Computed values

ZrCp(NMe2)3 adsorbed on hydroxylated monoclinic HfO2(001), with 7.6 bridging OH per nm², molecularly adsorbed at 0.95 per nm²
functional: ωB97M-V//r2SCAN+rVV10
remark: not checked against measurements; at best metastable, as a reacted form is lower in r2SCAN+rVV10
E_slab+ads − E_slab − E_ads,free: -1.61 eV